Formula; Space group; System; Functional; Remark; Electron work function [eV]
CmO2; Fm-3m; (110) surface, 9.5 Å film; PBEsol+SOC; doubtful; 4.38